Computed values

* V_O–H complex with a single H in low-density a-InGaZnO4 (density 4.75 g/cm³), Zn–H configuration (1.53 Å), 3.10 Å between H and the closest O, charge state q = -1: DFT-r2SCAN (remark: a learned potential made the glass; this method's wavenumbers just missed their lab check) highest harmonic wavenumber of H 1847 cm-1, Bader charge of H -0.38 e